First-principles data

amorphous InGaZnO4 (cooled at 270 K/ps), O atom (bonded to 2 In and 2 Zn at 2.00 to 2.27 Å), defect-free, quenched sample 3; HSE06 on r2SCAN geometries (remark: such values missed their lab check; a learned potential made the glass; the sign means little, as η is near 1); quadrupole coupling C_Q of ¹⁷O: -2.29 MHz